Compound; Symmetry; Case; Theory; Remark; Result
β-Si3N4(0001) with 6.0 NH2 and 6.0 NH per nm²; -; B atom (bonded to 3 H, and to N of the surface) of intact adsorbed BH3, coverage 0.67 per nm²; r2SCAN ΔSCF on r2SCAN+rVV10 geometries; not checked against measurements; "core-level B 1s binding-energy shift (relative to B bonded to 3 H in gaseous BH3) -5.83 eV; initial-state part of the B 1s shift (relative to B bonded to 3 H in gaseous BH3) -3.19 eV; final-state (screening) part of the B 1s shift (relative to B bonded to 3 H in gaseous BH3) -2.64 eV"
amorphous Al2O3 with 7.2 OH groups/nm²; -; "B atom (in B2H6; bonded to 3 H, and to O of the surface) of reacted B2H6 (rearranged), at a coverage of 0.90/nm²"; HSE06 ΔSCF on r2SCAN+rVV10 geometries; "not checked against measurements; one small patch, and a learned potential made the glass; the surface is metastable, as it has a lower form; other products may be lower"; core-level B 1s binding-energy shift (relative to B bonded to 4 H and B in gaseous B2H6) -1.26 eV
diamond cubic Si; Fd-3m; B on Si's site next to Sn on Si's site, charge -1, atom: B with 3 Si at 2.06 Å and 1 Sn at 2.29 Å, part of the defect; HSE06 ΔSCF on r2SCAN geometries; "such values missed their lab check, which had only other elements; one k-point can split like atoms by about 0.3 eV"; core-level B 1s binding-energy shift (relative to B on Si's site at charge -1) -0.12 eV
clean (10-10) surface of AlN; -; "B atom (in BCl2; bonded to 2 Cl, and to N of the surface) of reacted BCl3 (split into BCl2 (on Al and N) and Cl (on Al)), at a coverage of 1.08/nm²"; r2SCAN ΔSCF on r2SCAN+rVV10 geometries; "not checked against measurements; other products may be lower; less sure, as electrons probably drifted into a level that the hole pulls down"; "core-level B 1s binding-energy shift (relative to B bonded to 3 Cl in gaseous BCl3) -1.92 eV; final-state (screening) part of the B 1s shift (relative to B bonded to 3 Cl in gaseous BCl3) -1.69 eV"
hydroxylated monoclinic HfO2 (-111) facet with 2.3 terminal OH and 2.3 μ-OH groups per nm²; -; B atom (bonded to 3 Cl, and to O of the surface) of intact adsorbed BCl3, at a coverage of 0.76/nm²; PBEsol ΔSCF on r2SCAN+rVV10 geometries; "not checked against measurements; a bond of the surface opens"; core-level B 1s binding-energy shift (relative to B bonded to 3 Cl in gaseous BCl3) -2.12 eV
BN; F-43m; vacancy of B next to interstitial H, charge -2, atom: B with 4 N at 1.48 to 1.61 Å, 2.5 Å from the defect; r2SCAN ΔSCF; such values missed their lab check, which had only other elements; "core-level B 1s binding-energy shift (relative to the perfect crystal) -1.71 eV; initial-state part of the B 1s shift (relative to the perfect crystal) -1.73 eV; final-state (screening) part of the B 1s shift (relative to the perfect crystal) 0.02 eV"
clean Ge(100)-p(2×2) surface with asymmetric dimers; -; "B atom (in BCl2; bonded to 2 Cl, and to Ge of the surface) of reacted BCl3 (split into BCl2 (on Ge) and Cl (on Ge)), at a coverage of 0.78/nm²"; PBEsol ΔSCF on r2SCAN+rVV10 geometries; "not checked against measurements; other products may be lower; less sure, as electrons probably drifted into a level that the hole pulls down"; core-level B 1s binding-energy shift (relative to B bonded to 3 Cl in gaseous BCl3) -3.94 eV
4H-SiC; -; B-O pair (B_C–O_C), 4H polytype, charge +1, on the C site with 4 Si at 1.89 Å and the C site with 4 Si at 1.88 to 1.90 Å, atom: B with 4 Si at 1.85 to 1.95 Å, part of the defect; r2SCAN ΔSCF; such values missed their lab check, which had only other elements; "core-level B 1s binding-energy shift (relative to B on Si's site at charge -1) -2.82 eV; initial-state part of the B 1s shift (relative to B on Si's site at charge -1) -2.59 eV; final-state (screening) part of the B 1s shift (relative to B on Si's site at charge -1) -0.23 eV"